Simulation summary

- Pd3PtCu4 (space group P4/mmm): r2SCAN meta-GGA perceptual lightness L* 81, a* (CIELAB colour) 3, color parameter b* 3, C* 4
- BaNiNpO6 (space group C2): HSE06 hybrid DFT size of the largest magnetic moment inside any nickel atomic sphere 0.89 μ_B
- monoclinic Ca2 Ga6 Ir1 (space group #12): r2SCAN meta-GGA density of electronic states at εF 0.25 per eV per atom
- Rb2CuHgBr6 (space group P21/c): r2SCAN+U+rVV10 average Bader charge of Rb 0.87 e, average Bader charge of Cu 0.79 e, average Bader charge of Hg 0.71 e, average Bader charge of Br -0.54 e
- orthorhombic Al1 Ni3 Y4 (space group #25): r2SCAN meta-GGA Y 4d orbital occupancy per atom 2.1, occupied Y 4d band centre relative to EF -1.85 eV, Ni 3d orbital occupancy per atom 8.9, occupied Ni 3d band centre relative to EF -1.82 eV, Al 3p orbital occupancy per atom 2.4, occupied Al 3p band centre relative to EF -1.99 eV
- triclinic C₆H₉BrN₄O (space group #2): r2SCAN+rVV10 effective mass of electrons 2.90 m0
- trigonal Pd2 S3 Sn1 (space group #164): r2SCAN meta-GGA tin electric field gradient (Vzz) -10.2 ×10²¹ V/m², electric field gradient asymmetry η at the tin nucleus 0.00, sulfur electric field gradient (Vzz) -2.89 ×10²¹ V/m², electric field gradient asymmetry η at the sulfur nucleus 0.94, abs(CQ) for S 4.84 MHz, position of the highest-frequency peak in the sulfur NQR spectrum 2.75 MHz
- Sr2MgAsP (space group Cmc21): r2SCAN+rVV10 distance to the convex hull 0.0 meV/atom, cohesive energy 3.73 eV per atom, calculated density 3.68 g/cm³
- tetragonal Ba2 O6 Pu1 Y1 (space group #87): r2SCAN+U computed band-gap energy 2.03 eV
- orthorhombic Cl8 Li3 Os1 (space group #21): r2SCAN meta-GGA Os 5d orbital occupancy per atom 5.8, occupied Os 5d band center relative to the valence band maximum -4.04 eV, Cl 3p orbital occupancy per atom 5.4, occupied Cl 3p band center relative to the valence band maximum -2.12 eV
- KYB12 (space group Fm-3m): r2SCAN meta-GGA real part of the dielectric function at 633 nm 12, imaginary dielectric function ε2(633 nm) 0.71
- tetragonal Hf2 Rh1 Ta2 (space group #139): r2SCAN meta-GGA K0 172 GPa
- Ti3Mn8Al (space group P3m1): r2SCAN meta-GGA magnetic moment 0.00 μ_B/atom
- delta-Pu (space group #225): r2SCAN meta-GGA absolute local spin moment on Pu including SOC 4.55 μ_B
- tetragonal Fe3 Ir12 Rh1 (space group #123), recoil-free γ-ray resonance absorption by iridium-193: r2SCAN meta-GGA ⟨δ⟩ relative to Ir metal 0.34 mm/s
- monoclinic Rh1 Se2 Te1 Y4 (space group #10): r2SCAN+rVV10 avg. Bader vol. (Y) 16.2 Å3, avg. Bader vol. (Rh) 33.9 Å3, avg. Bader vol. (Te) 37.8 Å3, avg. Bader vol. (Se) 33.1 Å3
- tetragonal Ca2 Ge3 P1 Pt4 (space group #115): r2SCAN meta-GGA ε2 at 3 eV excluding the intraband (Drude) term 6.7, ε2 at 5 eV excluding the intraband (Drude) term 6.6
- tetragonal Co1 Hf4 Pd1 (space group #124): r2SCAN meta-GGA hafnium electric field gradient (Vzz) 17.7 ×10²¹ V/m², electric field gradient asymmetry η at the hafnium nucleus 0.70, abs(CQ) for Hf 1442 MHz, position of the highest-frequency peak in the hafnium NQR spectrum 293 MHz, cobalt electric field gradient (Vzz) -0.47 ×10²¹ V/m², electric field gradient asymmetry η at the cobalt nucleus 0.00
- tetragonal As4 Ba1 Fe8 (space group #87): r2SCAN meta-GGA NN Fe–As separation 2.45 angstrom, nearest-neighbour Fe–Fe distance 2.45 angstrom, NN Ba–As separation 3.35 angstrom
- monoclinic Cr1 I1 K1 O6 (space group #14): r2SCAN+rVV10 computed band-gap energy 2.98 eV
- monoclinic Bi1 H3 Y2 (space group #12): r2SCAN shifted to the HSE06 gap nb(589 nm) 3.08, RI at 589 nm (almost normal to the bc plane) 3.59, refractive index n for 589 nm light polarised at 3° to the c axis 4.38
- ScMgCoPt (space group F-43m): r2SCAN meta-GGA magnetic moment 0.00 μ_B/atom
- monoclinic Pd1 Si1 Zr1 (space group #11): r2SCAN meta-GGA unscreened Drude ħω_p 1.87 eV, minimum unscreened ħω_p over polarizations 1.30 eV, lowest plasmon frequency 17.55 eV, αs (opaque sample) 48 %, light transmittance τv of a 10 nm layer 19 %, bandwidth of hyperbolic dispersion 0.00 eV
- triclinic Ag1 O8 S2 Sr1 (space group #2): r2SCAN meta-GGA effective mass of holes at 16° to the bc-plane normal 5.3 m0, hole effective mass at 16° from [111̄] 6.3 m0, hole effective mass at 5° from [111] 15 m0